First-principles data

The etch step (*Si)GeH2F + HCl(g) → *SiH + GeH2ClF(g) (HCl breaking the last Ge-Si back bond) on Si(111), with one H on each top Si atom (1.15 nm² cell) was studied in HSE06-D3(BJ)//r2SCAN+rVV10 (remark: not checked against measurements), where its ΔE_ads prior to reaction (< 0 when bound) equals -0.33 eV, its ΔE (separated reactants → separated products) equals -0.12 eV, its reaction energy from separated reactants to adsorbed products equals -0.36 eV and its desorption energy of the gas-phase product equals 0.24 eV.